First-principles data

With r2SCAN+rVV10, we obtain for trigonal Pb₃Zn₃WO₆(PO₄)₂ [P321] a calculated band gap E_g of 3.57 eV.